Simulation summary

At the DFT-r2SCAN level, BaSr2Ca3 (P4/mmm, tetragonal) (+1% biaxial strain in the (100) plane) shows a lattice constant c of 13.70 Å, a density of 2.340 g/cm³, a mean distance to the nearest neighbour of 4.028 Å, a shortest distance from Sr to its first shell of neighbours of 4.003 Å, a longest distance from Sr to its first shell of neighbours of 4.804 Å and a strain normal to the (100) plane of -1.901 %.

At the DFT-HSE06 level, TiMo2Al2 (P4/mbm, tetragonal) (-2.4% biaxial strain in the (110) plane) shows a volume of 14.7 Å³/atom.